1. orthorhombic SnGe6Se3S2Te2 (space group Imm2, no. 44): PBEsol (remark: doubtful: the cell and its end members may not have kept one structure) energy of mixing from SnGe6Se5Te2 and SnGe6S5Te2 in the Imm2 structure 1.183 meV/atom